Crystal & Case & Theory & Remark & Binding energy (positive if bound) relative to interstitial H 4.7 Å into the amorphous InGaZnO$_{4}$, Fermi level at the VBM of amorphous InGaZnO$_{4}$ [eV] & Binding energy of H relative to interstitial H at 4.7 Å into the amorphous InGaZnO$_{4}$, positive for bound, E$_{F}$ at the a-InGaZnO$_{4}$ midgap [eV] & Binding energy (positive if bound) relative to interstitial H 4.7 Å into the amorphous InGaZnO$_{4}$, Fermi level at the CBM of amorphous InGaZnO$_{4}$ [eV] \\
\hline
substitutional tungsten (W_Ga) with additional hydrogen near the a-Al$_{2}$O$_{3}$/a-InGaZnO$_{4}$ heterointerface & depth in a-InGaZnO$_{4}$ = 0.5 Å, relative to interface 1 & r2SCAN meta-GGA & one site in one model; includes a wider rearrangement of the stack; the passivant doesn't stay bonded at the defect; not checked against measurements & -1.12 & -1.12 & -1.12 \\